First-principles data

compound & case & method & remark & quadrupole coupling C_Q of ¹¹⁵In [MHz] \\
\hline
a-InGaZnO4 model prepared by cooling at 270 K/ps & In atom (bonded to 5 O; 3.92 Å from the defect) at an O vacancy (charge 0; the missing O was bonded to 1 In and 2 Ga; nearest metals Ga at 1.7 Å, In at 2.0 Å, Ga at 2.1 Å, Ga at 3.0 Å and Zn at 3.3 Å) & HSE06 on r2SCAN geometries & such values missed their lab check, which had only other elements; a learned potential made the glass; the sign means little, as η is near 1 & -108 \\